Simulation summary

The initial uptake of HfCl4 after the inhibitor bis(dimethylamino)dimethylsilane (100 Pa; a full layer wherever it stays) on pair of bare W(110) and, as its reference, amorphous SiO2 with 4.1 OH/nm² (precursor partial pressure 10 Pa) was studied in transition-state theory on r2SCAN+rVV10 (no better than guessing on published processes) (remark: this method missed its lab check on sticking probabilities; first steps on ideal surfaces, not a film's selectivity; one patch of a glass that a learned potential made; the slab has a lower form; this approach missed its lab check on selectivity; uptake on SiO2 is rough; uptake on W(110) is rough), where its log10 of the uptake rate ratio of W(110) to SiO2 at 150 °C equals -3.5.